Simulation summary

Within DFT-r2SCAN, CrB-type ZrNi is found to have a current spin polarisation (positive for majority spin) of 0.00 %, a min. plasma freq. over all directions of 3.30 eV, a largest principal plasma frequency of 4.18 eV, a ρ0λ of 16.0 10⁻¹⁶ Ω m², a resistivity times electron mean free path along the axis where the product is smallest of 12.5 10⁻¹⁶ Ω m² and a resistivity × electron MFP, worst axis of 20.0 10⁻¹⁶ Ω m².

Within DFT-r2SCAN, Cu2Ta4O11 in P-1 is found to have a mass density of 8.09 g/cm3, an E_hull (compound itself excluded from the hull) of 59 meV per atom and an E_coh per atom of 6.75 eV atom⁻¹.

Within DFT-r2SCAN, KBaTa2Si6O18 in P312 is found to have a mass density of 4.21 g/cm3 and an E_coh per atom of 6.53 eV atom⁻¹.

Within DFT-r2SCAN, the MgHf8N8Cl8 (0001) surface in R-3 is found to have a surface energy γ of 0.25 J/m².

Ba9Nb7F53 in P1 was studied in DFT-r2SCAN, where its mass density equals 4.88 g/cm3, its E_hull (compound itself excluded from the hull) equals 24 meV per atom and its E_coh per atom equals 5.36 eV atom⁻¹.

The (11-1) surface of Sc2Zr7N10 in C2/m was studied in DFT-r2SCAN, where its surface energy γ equals 1.77 J/m².

Within DFT-r2SCAN, the Co2Ni (0001) surface in P-3m1 (remark: on (0001), with the saddle 0.42 eV below the gas) is found to have a r2SCAN H2S(g) dissociative chemisorption barrier of 0.00 eV.

WCoSi in Pnma was studied in DFT-r2SCAN, where its mass density equals 12.14 g/cm3, its E_hull (compound itself excluded from the hull) equals 86 meV per atom, its E_coh per atom equals 6.08 eV atom⁻¹ and its electronic density of states at the Fermi level N(EF) equals 0.47 per eV per atom.

Within DFT-r2SCAN, Ni18ZnGa11Al6 in P-62m is found to have a ΔEf of -0.41 eV atom⁻¹.

NaLi2Co4Ga5 in P4/nmm was studied in r2SCAN+rVV10, where its mean specific surface energy of the Wulff polyhedron equals 0.53 J/m², its Wulff area fraction of the main facet family equals 67 %, its Wulff shape flatness equals 4.04, its elongation of the Wulff polyhedron equals 1 and its formation energy at a particle size of 5 nm equals -0.074 eV atom⁻¹.

Within DFT-HSE06, ordered Sr0.25Ca0.75CuN in P-4m2 is found to have a calculated Eg of 1.17 eV.

Within DFT-r2SCAN, trivanadium heptoxide in I4/mmm is found to have a mean atomic volume of 11.6 Å³/atom.